Relaxed structures from a DFT study of Cu on Si's site at the Si core of the Frank partial of vacancy type in SiC (P63mc)

They can include metastable forms and reference structures, such as a clean host or a free molecule. Learned potentials proposed many of the starting structures, and made any amorphous part.

The defect in the dipole's cell (C360CuSi359, charge -1), relaxed in r2SCAN:
720
Lattice="15.9459 -19.0004 0.0069 16.0182 19.0004 0.1043 0 0 12.3107" pbc="T T T"
Si 19.473 -8.43 0.049
C 21.253 -8.988 0.051
C 14.192 -6.49 0.05
C 19.475 -6.544 0.073
Si 15.978 -5.93 0.069
Si 21.232 -5.855 0.077
C 16.024 -4.059 0.105
C 21.226 -3.993 0.113
C 10.707 -3.708 0.067
Si 17.789 -3.438 0.111
Si 12.546 -3.336 0.104
Si 22.974 -3.312 0.073
C 8.989 2.868 0.119
Si 21.25 3.981 0.147
C 10.688 5.611 0.116
Si 7.118 5.755 0.066
C 21.277 5.844 0.106
C 16.01 5.932 0.124
Si 12.456 6.385 0.119
Si 17.77 6.572 0.116
C 7.128 7.663 0.064
C 12.466 8.262 0.097
C 17.769 8.464 0.091
Si 10.658 8.701 0.086
Si 15.991 9.083 0.091
C 10.661 10.581 0.064
C 26.567 -3.303 0.156
C 17.867 -1.565 0.151
C 12.688 -1.51 0.187
Si 10.979 -0.868 0.236
Si 16.129 -0.935 0.162
Si 21.347 -0.918 0.156
C 16.122 0.931 0.194
Si 19.537 1.549 0.222
Si 14.387 1.553 0.208
C 14.292 3.413 0.163
C 19.491 3.42 0.157
Si 10.733 3.753 0.154
Si 16.031 4.059 0.154
C 11.042 0.92 0.295
C 21.272 0.913 0.303
Si 9.221 1.028 0.398
Si 6.354 0.233 1.223
C 4.495 -0.356 1.344
C 7.999 -3.318 1.406
C 2.634 -2.901 1.443
Si 4.458 -2.306 1.417
Si 0.792 0.323 1.424
C 25.267 0.444 1.356
C 16.786 -16.751 1.468
C 18.619 -14.198 1.519
C 13.234 -14.041 1.5
Si 15.032 -13.49 1.512
Si 20.407 -13.513 1.547
C 15.041 -11.571 1.542
C 9.73 -11.107 1.518
Si 13.285 -10.827 1.535
C 7.945 -8.392 1.501
Si 11.512 -8.151 1.538
C 6.166 -5.676 1.476
Si 7.97 -5.225 1.462
C 30.905 -0.304 1.539
Si 27.199 0.518 1.479
C 6.35 2.289 1.479
Si 2.665 2.88 1.468
C 20.402 -11.583 1.573
Si 18.608 -10.994 1.561
C 18.597 -9.094 1.581
C 13.264 -8.934 1.554
C 23.927 -8.734 1.597
Si 16.828 -8.457 1.577
Si 22.12 -8.295 1.595
C 16.839 -6.568 1.605
C 22.117 -6.43 1.611
C 11.517 -6.268 1.556
Si 18.605 -5.935 1.615
Si 13.336 -5.833 1.591
Si 23.869 -5.695 1.598
C 18.63 -4.063 1.648
C 13.393 -3.984 1.638
C 23.844 -3.879 1.604
Si 9.816 -3.01 1.61
Si 25.523 -2.979 1.599
C 29.144 -2.924 1.577
Si 24.237 -1.122 1.552
C 27.369 2.514 1.564
Si 29.19 3.02 1.574
Si 8.038 3.313 1.632
Si 23.881 3.777 1.573
C 8.03 5.224 1.618
C 23.935 5.63 1.585
Si 25.755 5.992 1.6
Si 9.777 6.107 1.646
Si 20.416 6.504 1.643
C 9.798 7.99 1.628
Si 7.984 8.388 1.603
C 15.123 8.426 1.635
C 20.419 8.387 1.621
Si 23.995 8.716 1.608
Si 13.328 8.951 1.631
Si 18.656 9.077 1.625
C 13.32 10.847 1.607
C 18.644 10.975 1.606
Si 11.51 11.317 1.6
Si 22.203 11.412 1.602
Si 16.859 11.636 1.603
C 11.499 13.223 1.589
C 16.846 13.556 1.582
Si 13.219 14.102 1.581
Si 18.64 14.174 1.575
Si 14.984 16.754 1.56
Si 15.177 -3.418 1.65
Si 20.38 -3.405 1.65
C 15.272 -1.553 1.698
C 20.479 -1.543 1.688
Si 13.547 -0.914 1.724
Si 18.724 -0.937 1.695
Si 16.956 1.563 1.732
C 11.678 3.325 1.705
C 16.894 3.44 1.696
C 22.092 3.352 1.69
Si 13.409 3.995 1.697
Si 18.641 4.054 1.691
C 13.371 5.845 1.663
C 18.641 5.93 1.658
Si 15.125 6.541 1.659
C 9.949 -1.178 1.804
C 13.565 0.928 1.757
C 18.692 0.928 1.752
Si 11.826 1.51 1.808
Si 22.169 1.505 1.881
C 8.764 -0.067 2.046
C 7.282 -0.558 2.611
Si 24.483 1.262 2.833
Si 7.181 -2.51 2.899
Si 3.568 0.307 2.917
C 14.044 -16.693 3.004
Si 15.875 -16.099 3.013
C 15.915 -14.172 3.046
Si 12.382 -13.302 3.043
Si 8.846 -7.854 3.04
C 8.832 -5.953 3.019
Si 5.314 -4.948 3.007
C 5.349 -3.004 2.966
C 1.725 -0.324 2.953
C 28.068 -0.272 3.042
C 3.589 2.24 2.999
Si 5.405 2.912 3.026
Si 17.714 -13.555 3.062
C 17.717 -11.636 3.093
C 12.383 -11.387 3.07
Si 15.942 -10.97 3.087
Si 21.266 -10.879 3.121
Si 10.637 -10.575 3.06
C 15.934 -9.075 3.109
C 21.252 -8.992 3.129
C 10.599 -8.682 3.07
Si 14.176 -8.368 3.101
Si 19.474 -8.431 3.126
Si 24.801 -8.03 3.139
C 14.191 -6.49 3.128
C 19.478 -6.544 3.15
C 24.802 -6.162 3.138
Si 15.977 -5.93 3.147
Si 10.659 -5.573 3.095
Si 26.528 -5.256 3.135
C 10.706 -3.709 3.145
Si 22.989 -3.315 3.136
Si 28.167 -2.344 3.099
C 23.145 -1.417 3.113
Si 29.965 0.35 3.072
C 24.7 3.083 3.095
Si 26.547 3.316 3.111
C 5.384 4.876 3.079
C 26.602 5.241 3.136
Si 7.119 5.754 3.143
Si 23.077 6.318 3.138
C 7.129 7.661 3.141
C 23.079 8.196 3.145
C 10.665 10.569 3.142
C 21.306 10.843 3.143
C 15.977 10.982 3.147
Si 14.175 11.559 3.142
Si 19.54 11.585 3.141
C 14.155 13.495 3.122
C 19.532 13.505 3.119
Si 15.933 14.189 3.118
C 15.921 16.118 3.099
Si 17.735 16.75 3.085
Si 21.236 -5.861 3.152
C 16.021 -4.059 3.184
C 21.245 -3.996 3.175
Si 17.784 -3.437 3.19
Si 12.545 -3.336 3.181
C 26.495 -3.335 3.151
C 17.864 -1.564 3.229
Si 16.127 -0.934 3.239
Si 21.353 -0.915 3.23
C 8.989 2.868 3.197
C 14.292 3.413 3.241
C 19.492 3.421 3.235
Si 10.733 3.752 3.232
Si 21.251 3.984 3.225
Si 16.031 4.059 3.231
C 10.689 5.61 3.194
C 21.277 5.845 3.184
C 16.01 5.932 3.201
Si 12.458 6.382 3.197
Si 17.771 6.571 3.194
C 12.469 8.258 3.175
C 17.77 8.463 3.169
Si 10.661 8.691 3.164
Si 21.323 8.951 3.156
Si 15.992 9.081 3.169
C 12.688 -1.51 3.265
Si 10.978 -0.868 3.314
C 16.121 0.931 3.271
Si 19.538 1.55 3.3
Si 14.387 1.553 3.286
C 11.042 0.921 3.372
C 21.273 0.915 3.381
Si 9.221 1.028 3.476
Si 6.355 0.233 4.301
C 4.496 -0.356 4.421
C 25.261 0.454 4.425
C 16.786 -16.752 4.546
Si 7.97 -5.225 4.54
C 7.999 -3.318 4.484
C 2.639 -2.902 4.521
Si 4.461 -2.306 4.494
Si 0.792 0.322 4.501
Si 2.665 2.879 4.546
C 18.619 -14.198 4.597
C 13.234 -14.04 4.577
Si 15.032 -13.49 4.59
Si 20.407 -13.514 4.625
C 15.042 -11.571 4.62
C 9.731 -11.104 4.596
Si 18.608 -10.994 4.639
Si 13.285 -10.826 4.613
C 13.264 -8.933 4.632
C 7.945 -8.392 4.579
Si 11.512 -8.151 4.616
C 11.516 -6.268 4.634
C 6.166 -5.677 4.554
C 29.122 -2.935 4.643
Si 24.224 -1.111 4.615
C 30.9 -0.307 4.614
Si 27.191 0.523 4.557
C 6.35 2.289 4.557
C 27.368 2.517 4.64
Si 14.98 16.751 4.631
C 20.402 -11.584 4.651
C 18.597 -9.095 4.659
C 23.926 -8.741 4.678
Si 16.829 -8.457 4.655
Si 22.12 -8.3 4.674
C 16.84 -6.568 4.682
C 22.116 -6.434 4.688
Si 18.607 -5.935 4.692
Si 13.335 -5.833 4.669
Si 23.868 -5.705 4.678
C 18.637 -4.063 4.72
C 13.391 -3.984 4.716
C 23.838 -3.887 4.675
Si 15.174 -3.418 4.727
Si 20.39 -3.404 4.719
Si 9.816 -3.01 4.688
Si 25.5 -2.978 4.669
Si 29.189 3.022 4.652
Si 8.038 3.313 4.71
Si 23.881 3.79 4.656
C 8.029 5.224 4.696
C 23.935 5.638 4.667
C 13.371 5.845 4.741
C 18.642 5.93 4.736
Si 25.756 5.996 4.679
Si 9.778 6.105 4.725
Si 15.125 6.54 4.736
Si 20.417 6.504 4.722
C 9.798 7.987 4.706
Si 7.984 8.383 4.683
C 15.125 8.424 4.712
C 20.42 8.387 4.7
Si 23.995 8.716 4.686
Si 13.33 8.948 4.709
Si 18.657 9.076 4.703
C 13.322 10.843 4.686
C 18.645 10.974 4.684
Si 11.513 11.306 4.68
Si 22.203 11.412 4.68
Si 16.86 11.634 4.681
C 11.502 13.214 4.667
C 16.848 13.555 4.66
Si 13.223 14.089 4.658
Si 18.642 14.173 4.653
C 15.27 -1.553 4.775
C 20.48 -1.543 4.76
Si 13.545 -0.914 4.802
Si 18.725 -0.937 4.771
C 13.565 0.929 4.835
C 18.691 0.928 4.828
Si 16.956 1.563 4.81
C 11.678 3.325 4.784
C 16.894 3.44 4.774
C 22.094 3.354 4.769
Si 13.409 3.994 4.775
Si 18.642 4.055 4.769
C 9.949 -1.178 4.882
Si 11.826 1.51 4.886
Si 22.168 1.508 4.96
C 8.764 -0.067 5.124
C 7.283 -0.558 5.688
Si 24.483 1.263 5.912
C 5.349 -3.003 6.045
Si 7.181 -2.51 5.978
C 1.725 -0.324 6.03
Si 3.568 0.307 5.994
C 14.044 -16.693 6.081
Si 15.875 -16.099 6.091
C 15.915 -14.172 6.124
Si 17.714 -13.555 6.14
Si 12.383 -13.303 6.121
C 12.383 -11.388 6.148
Si 10.637 -10.575 6.138
C 10.599 -8.682 6.149
Si 8.846 -7.854 6.118
C 8.831 -5.953 6.097
Si 5.314 -4.948 6.085
C 28.067 -0.271 6.116
C 3.589 2.24 6.076
Si 5.405 2.912 6.104
C 17.717 -11.636 6.171
Si 15.942 -10.97 6.164
Si 21.266 -10.879 6.2
C 15.934 -9.075 6.186
C 21.252 -8.992 6.208
Si 14.176 -8.368 6.179
Si 19.473 -8.431 6.204
Si 24.801 -8.029 6.22
C 14.191 -6.49 6.205
C 19.477 -6.544 6.227
C 24.802 -6.162 6.217
Si 15.977 -5.93 6.223
Si 21.235 -5.861 6.23
Si 10.659 -5.573 6.173
Si 26.528 -5.255 6.211
C 21.245 -3.996 6.247
C 10.706 -3.709 6.223
Si 22.989 -3.315 6.213
C 26.494 -3.333 6.183
Si 28.167 -2.343 6.178
C 23.143 -1.417 6.181
Si 29.965 0.351 6.15
C 24.701 3.083 6.175
Si 26.547 3.316 6.19
C 5.384 4.876 6.157
C 26.602 5.241 6.213
Si 7.119 5.754 6.222
Si 23.078 6.316 6.22
C 7.129 7.662 6.221
C 23.079 8.194 6.225
C 17.77 8.463 6.247
Si 10.661 8.692 6.243
Si 21.324 8.951 6.235
Si 15.992 9.081 6.247
C 10.665 10.569 6.222
C 21.306 10.843 6.221
C 15.977 10.982 6.225
Si 14.175 11.559 6.221
Si 19.54 11.585 6.219
C 14.155 13.495 6.2
C 19.532 13.505 6.197
Si 15.933 14.189 6.194
C 15.921 16.118 6.169
Si 17.735 16.75 6.159
C 16.02 -4.06 6.259
Si 17.783 -3.437 6.263
Si 12.545 -3.336 6.26
C 17.862 -1.564 6.303
C 12.688 -1.51 6.343
Si 16.126 -0.934 6.316
Si 21.351 -0.916 6.302
C 16.121 0.931 6.349
C 8.989 2.868 6.275
C 14.292 3.413 6.319
C 19.492 3.42 6.313
Si 10.733 3.752 6.31
Si 21.251 3.982 6.304
Si 16.031 4.059 6.309
C 10.689 5.61 6.272
C 21.278 5.844 6.264
C 16.01 5.932 6.28
Si 12.458 6.382 6.275
Si 17.771 6.571 6.272
C 12.469 8.258 6.253
Si 10.978 -0.868 6.392
Si 19.536 1.549 6.377
Si 14.386 1.553 6.364
C 11.042 0.921 6.45
C 21.27 0.914 6.457
Si 9.221 1.027 6.554
Si 6.355 0.233 7.378
C 4.495 -0.356 7.499
C 25.266 0.445 7.495
C 16.786 -16.751 7.623
C 6.166 -5.677 7.632
Si 7.97 -5.225 7.617
C 7.999 -3.318 7.562
C 2.634 -2.901 7.598
Si 4.458 -2.306 7.572
Si 0.791 0.324 7.579
Si 27.197 0.519 7.637
C 6.35 2.289 7.635
Si 2.665 2.88 7.624
C 18.619 -14.198 7.675
C 13.233 -14.041 7.655
Si 15.031 -13.49 7.668
Si 20.407 -13.513 7.703
C 15.041 -11.571 7.697
C 20.402 -11.583 7.73
C 9.73 -11.108 7.674
Si 18.608 -10.994 7.717
Si 13.285 -10.827 7.692
C 18.597 -9.095 7.736
C 13.264 -8.934 7.71
Si 16.828 -8.457 7.732
C 7.945 -8.392 7.657
Si 11.512 -8.151 7.694
C 11.517 -6.268 7.712
Si 13.336 -5.833 7.747
C 23.843 -3.879 7.748
Si 25.522 -2.977 7.74
C 29.145 -2.924 7.708
Si 24.232 -1.123 7.678
C 30.904 -0.304 7.689
C 27.368 2.514 7.716
Si 29.189 3.02 7.73
Si 23.882 3.771 7.741
C 11.499 13.224 7.744
C 16.846 13.556 7.738
Si 13.22 14.102 7.735
Si 18.64 14.174 7.731
Si 14.984 16.754 7.701
C 23.927 -8.733 7.76
Si 22.12 -8.295 7.752
C 16.838 -6.568 7.759
C 22.116 -6.43 7.765
Si 18.605 -5.936 7.768
Si 23.869 -5.695 7.758
C 18.629 -4.063 7.792
C 13.393 -3.984 7.794
Si 15.177 -3.418 7.805
Si 20.378 -3.405 7.788
Si 9.816 -3.01 7.766
C 20.474 -1.544 7.831
Si 18.721 -0.937 7.846
Si 8.038 3.313 7.788
C 22.094 3.347 7.848
Si 18.641 4.054 7.847
C 8.03 5.224 7.774
C 23.936 5.625 7.75
C 13.371 5.846 7.82
C 18.641 5.93 7.814
Si 25.755 5.99 7.758
Si 9.777 6.107 7.803
Si 15.125 6.541 7.814
Si 20.416 6.503 7.8
C 9.798 7.99 7.785
Si 7.984 8.389 7.763
C 15.123 8.426 7.79
C 20.419 8.386 7.778
Si 23.995 8.716 7.765
Si 13.328 8.951 7.787
Si 18.656 9.077 7.781
C 13.32 10.847 7.764
C 18.644 10.975 7.762
Si 11.51 11.318 7.76
Si 22.203 11.412 7.758
Si 16.859 11.636 7.759
C 15.272 -1.553 7.854
Si 13.547 -0.914 7.88
C 13.565 0.928 7.913
C 18.689 0.928 7.905
Si 16.955 1.563 7.887
C 11.678 3.325 7.862
C 16.894 3.44 7.852
Si 13.409 3.995 7.853
C 9.949 -1.178 7.96
Si 11.826 1.51 7.964
Si 22.166 1.499 8.034
C 8.764 -0.067 8.202
C 7.282 -0.558 8.766
Si 24.476 1.21 8.993
C 5.348 -3.003 9.122
Si 7.18 -2.51 9.055
C 1.723 -0.323 9.108
Si 3.566 0.306 9.072
C 14.046 -16.693 9.159
Si 15.874 -16.099 9.168
C 15.914 -14.173 9.202
Si 17.713 -13.555 9.217
Si 12.379 -13.309 9.199
C 17.717 -11.635 9.249
C 12.381 -11.392 9.225
Si 15.942 -10.971 9.242
Si 10.636 -10.577 9.216
C 10.599 -8.683 9.226
Si 8.847 -7.854 9.196
C 8.832 -5.953 9.174
Si 5.313 -4.948 9.162
C 26.57 -3.299 9.176
Si 28.157 -2.348 9.246
C 23.13 -1.423 9.237
C 28.081 -0.27 9.189
Si 29.964 0.35 9.226
C 3.589 2.24 9.154
Si 5.405 2.912 9.182
C 5.384 4.876 9.235
C 15.913 16.12 9.25
Si 17.73 16.75 9.239
Si 21.266 -10.876 9.278
C 15.934 -9.075 9.264
C 21.252 -8.988 9.286
Si 14.177 -8.369 9.256
Si 19.473 -8.43 9.282
Si 24.8 -8.005 9.303
C 14.192 -6.49 9.283
C 19.474 -6.545 9.304
C 24.801 -6.132 9.302
Si 15.978 -5.93 9.301
Si 21.23 -5.856 9.305
Si 10.659 -5.573 9.251
Si 26.526 -5.192 9.293
C 16.024 -4.06 9.338
C 21.223 -3.996 9.309
C 10.707 -3.708 9.301
Si 17.789 -3.438 9.343
Si 12.546 -3.336 9.337
Si 22.97 -3.313 9.276
C 24.7 3.041 9.266
Si 26.545 3.298 9.271
C 26.598 5.229 9.291
Si 7.119 5.755 9.3
C 21.277 5.843 9.341
Si 23.077 6.315 9.297
Si 17.77 6.572 9.349
C 7.128 7.663 9.298
C 23.078 8.194 9.302
C 12.466 8.263 9.33
C 17.768 8.464 9.324
Si 10.658 8.701 9.321
Si 21.323 8.951 9.312
Si 15.991 9.083 9.324
C 10.662 10.581 9.3
C 21.306 10.843 9.299
C 15.975 10.984 9.302
Si 14.173 11.564 9.298
Si 19.539 11.585 9.297
C 14.152 13.5 9.277
C 19.531 13.506 9.275
Si 15.929 14.192 9.272
C 17.867 -1.565 9.383
C 12.688 -1.51 9.421
Si 16.129 -0.935 9.395
Si 21.339 -0.919 9.376
C 16.122 0.931 9.427
Si 14.387 1.553 9.442
C 8.989 2.868 9.353
C 14.292 3.413 9.397
C 19.491 3.419 9.39
Si 10.733 3.753 9.388
Si 21.25 3.979 9.381
Si 16.031 4.059 9.387
C 10.688 5.611 9.35
C 16.01 5.932 9.358
Si 12.456 6.385 9.353
Si 10.979 -0.868 9.47
C 11.042 0.92 9.528
C 21.267 0.91 9.533
Si 19.535 1.549 9.454
Si 9.221 1.028 9.631
Si 6.354 0.233 10.456
C 7.999 -3.318 10.639
Si 4.458 -2.306 10.65
C 4.495 -0.356 10.577
C 25.271 0.314 10.592
C 16.786 -16.752 10.701
C 13.23 -14.047 10.733
Si 15.029 -13.493 10.745
C 7.945 -8.392 10.734
C 6.166 -5.676 10.709
Si 7.97 -5.225 10.695
C 2.633 -2.901 10.676
Si 0.789 0.322 10.657
Si 27.203 0.478 10.717
C 6.35 2.289 10.712
Si 2.665 2.879 10.701
C 18.619 -14.198 10.752
Si 20.407 -13.513 10.78
C 15.04 -11.573 10.775
C 20.402 -11.583 10.807
C 9.73 -11.109 10.751
Si 18.608 -10.993 10.794
Si 13.284 -10.828 10.769
C 18.597 -9.094 10.814
C 13.264 -8.935 10.787
C 23.925 -8.73 10.834
Si 16.829 -8.457 10.81
Si 22.121 -8.285 10.829
Si 11.512 -8.151 10.771
C 16.839 -6.568 10.837
C 22.114 -6.416 10.843
C 11.517 -6.268 10.789
Si 18.607 -5.935 10.847
Si 13.336 -5.833 10.825
Si 23.864 -5.635 10.833
C 23.726 -3.812 10.831
Si 9.816 -3.01 10.843
Cu 25.564 -2.996 10.822
C 29.123 -2.93 10.799
Si 24.148 -1.242 10.769
C 30.9 -0.306 10.769
C 27.361 2.492 10.796
Si 29.185 3.01 10.808
Si 23.88 3.773 10.813
C 23.934 5.626 10.822
Si 25.754 5.988 10.834
Si 7.983 8.392 10.839
Si 23.995 8.716 10.841
C 13.317 10.853 10.841
C 18.644 10.975 10.839
Si 11.508 11.333 10.835
Si 22.203 11.412 10.835
Si 16.858 11.636 10.837
C 11.498 13.242 10.822
C 16.845 13.557 10.815
Si 13.217 14.106 10.813
Si 18.639 14.174 10.809
Si 14.97 16.751 10.787
C 18.638 -4.063 10.876
C 13.394 -3.984 10.872
Si 15.178 -3.418 10.883
Si 20.395 -3.409 10.875
C 15.273 -1.553 10.931
C 20.485 -1.545 10.917
Si 18.727 -0.94 10.927
Si 8.038 3.314 10.865
C 11.678 3.325 10.939
C 22.093 3.345 10.925
C 16.894 3.439 10.929
Si 13.409 3.995 10.93
Si 18.641 4.054 10.924
C 8.03 5.224 10.851
C 13.37 5.847 10.897
C 18.641 5.93 10.892
Si 9.777 6.109 10.88
Si 15.124 6.542 10.892
Si 20.416 6.503 10.877
C 9.797 7.992 10.862
C 15.121 8.428 10.868
C 20.419 8.387 10.855
Si 13.326 8.956 10.864
Si 18.656 9.077 10.858
C 9.949 -1.178 11.037
Si 13.547 -0.914 10.958
C 13.566 0.928 10.99
C 18.692 0.926 10.984
Si 11.826 1.51 11.041
Si 16.956 1.562 10.965
Si 22.165 1.497 11.11
C 8.764 -0.067 11.28
C 7.282 -0.558 11.844
Si 7.18 -2.51 12.132
Si 3.566 0.306 12.149
Si 24.488 1.208 12.065
C 14.046 -16.694 12.238
Si 15.874 -16.099 12.246
Si 5.313 -4.948 12.24
C 5.348 -3.003 12.2
C 1.723 -0.323 12.186
C 3.589 2.24 12.232
C 15.915 -14.173 12.279
Si 17.713 -13.555 12.294
Si 12.379 -13.308 12.276
C 17.717 -11.635 12.326
C 12.381 -11.391 12.303
Si 15.942 -10.971 12.319
Si 10.636 -10.577 12.293
C 15.934 -9.075 12.341
C 10.599 -8.683 12.303
Si 14.177 -8.369 12.333
Si 8.847 -7.854 12.273
C 8.832 -5.953 12.252
Si 10.659 -5.573 12.328
Si 28.152 -2.349 12.339
C 28.084 -0.272 12.281
Si 29.965 0.35 12.308
Si 5.405 2.912 12.259
C 24.701 3.048 12.318
Si 26.545 3.301 12.342
C 5.384 4.876 12.312
C 15.913 16.119 12.329
Si 17.73 16.75 12.316
Si 21.266 -10.876 12.353
Si 24.799 -8.006 12.367
C 24.8 -6.133 12.363
Si 26.526 -5.194 12.365
C 23.144 -1.42 12.363
C 26.599 5.231 12.368
Si 23.076 6.317 12.371
C 23.078 8.195 12.378
Si 21.323 8.951 12.389
C 21.306 10.843 12.376
C 15.976 10.984 12.38
Si 14.173 11.564 12.375
Si 19.539 11.585 12.374
C 14.152 13.5 12.356
C 19.531 13.506 12.352
Si 15.929 14.192 12.351
